Computed values

1. Zr<sub>6</sub>C<sub>5</sub>N (P-31m): DFT-PBEsol (remark: doubtful) energy of mixing from ZrN and ZrC in the P63/mmc structure 15.49 meV/atom